Simulation summary

We ran rev-vdW-DF2//r²SCAN+rVV10 on pyridine adsorbed on GaN(10-10), with one F on each top Ga and one H on each top N (coverage 1.01 per nm², intact) (remark: not checked against measurements) and found that its adsorption energy (negative if bound) is -0.68 eV.
When adsorption structure of Br₂ on bare, non-hydroxylated m-HfO₂(-111) (coverage 0.76 per nm², intact) is calculated with ωB97M-V//r²SCAN+rVV10 (remark: not checked against measurements; at best metastable, as a reacted form is lower in r2SCAN+rVV10), the adsorption energy (negative if bound) is -0.66 eV.
When O₂ adsorbed on the (111) face of iridium already covered with 1.2 cyclopentadienyl ligands per square nanometer (1.61 nm² cell) is calculated with RPBE//rev-vdW-DF2 (remark: the same calculation in rev-vdW-DF2 missed its lab check on clean surfaces), the adsorption energy E_ads (negative = bound) is -0.78 eV.
We ran HSE06-D3//r²SCAN+rVV10 on SiH3(NMe2) adsorbed on fluorinated hexagonal La2O3(0001), with 15.0 F per nm² (coverage 0.83 per nm², intact) (remark: not checked against measurements; one of several forms of this termination; the surface is metastable, as it has a lower form) and found that its adsorption energy (negative if bound) is -1.08 eV.
When adsorbed SiH₂I₂ on the silicon-terminated (111) surface of C54-phase TiSi₂ already bearing 5.9 iodine adatoms per square nanometer (1.36 nm² cell) is calculated with r²SCAN+rVV10//rev-vdW-DF2 (remark: the same calculation in rev-vdW-DF2 missed its lab check on clean surfaces; the layer has a lower arrangement that the search missed), the adsorption energy E_ads (negative = bound) is -0.50 eV.
When F₂/r-TiO₂(110) (clean) (coverage 0.87 per nm², intact) is calculated with rev-vdW-DF2//r²SCAN+rVV10 (remark: not checked against measurements; depends on the slab's thickness; at best metastable, as a reacted form is lower in r2SCAN+rVV10), the adsorption energy (negative if bound) is -0.28 eV.
We ran HSE06-D3//r²SCAN+rVV10 on EtOH adsorbed on InP(100)-(2×2), ending in P dimers with one H each (coverage 0.72 per nm², intact) (remark: not checked against measurements) and found that its adsorption energy (negative if bound) is -0.58 eV.
We ran optB88-vdW//rev-vdW-DF2 on SiHCl₃ on Ni/Si-terminated NiSi(111) with 7.8 preadsorbed Ni atoms/nm² (1.16 nm² cell) (remark: the same calculation in rev-vdW-DF2 missed its lab check on clean surfaces; an adsorbed state may be short-lived; it may split as it lands) and found that its adsorption energy E_ads (negative = bound) is -1.57 eV.
We ran optB88-vdW//rev-vdW-DF2 on Si2H6 adsorbed on Si-terminated CoSi2(111) precovered with 1.3 iPr-amd per nm² (1.49 nm² cell, iPr-amd: N,N'-diisopropylacetamidinate) (remark: the same calculation in rev-vdW-DF2 missed its lab check on clean surfaces) and found that its adsorption energy E_ads (negative = bound) is -0.45 eV.
When AlH2(dmap) adsorbed on Al-terminated NiAl(100) (dmap: 1-dimethylamino-2-propoxide) is calculated with r²SCAN+rVV10//rev-vdW-DF2 (remark: the same calculation in rev-vdW-DF2 missed its lab check), the adsorption energy E_ads (negative = bound) is -3.67 eV and the ΔE_form, energy zero set by solid Al and CH₄, H₂O, NH₃ and H₂ gases is 0.63 eV.
We ran rev-vdW-DF2 on CH2CCHNH2 adsorbed on Al/Cu-terminated θ-CuAl2(101) (remark: this method missed its lab check) and found that its adsorption energy E_ads (negative = bound) is -2.20 eV and its formation energy relative to CH₄(g), NH₃(g) and H₂(g) is 3.20 eV.
We ran rev-vdW-DF2 on I(ads) on tetragonal MoSi₂(112) with Si termination and 14.5 F(ads) per nm² already present (1.24 nm² cell) (remark: this method missed its lab check on clean surfaces; the surface itself rearranges; the layer rearranges into a higher form than its reference, and a lower one may exist; the layer has a lower arrangement that the search missed; may include a further rebuilding of the surface) and found that its adsorption energy E_ads (negative = bound) is -1.90 eV and its ΔΔE_ads vs. clean surface (positive = weaker binding) is 0.81 eV.